Calculated properties

With r2SCAN+D4, we obtain for AlTe (aluminum monotelluride) [No. 166] a V/N of 31.6 A^3/atom.